Simulation summary

r2SCAN+rVV10 predicts that trigonal CsMgInCl6 in P312 has a field gradient Vzz (Cl) of 9.54 ×10²¹ V/m², a field gradient's asymmetry (Cl) of 0.80, a quadrupole coupling size (Cl) of 18.9 MHz and a highest NQR line (Cl) of 10.4 MHz.
r2SCAN predicts that monoclinic InPO4·2H2O in P21/c has a field gradient Vzz (In) of -2.67 ×10²¹ V/m², a field gradient's asymmetry (In) of 0.65, a quadrupole coupling size (In) of 49.8 MHz, a highest NQR line (In) of 8.00 MHz, a field gradient Vzz (P) of -0.192 ×10²¹ V/m² and a field gradient's asymmetry (P) of 0.85.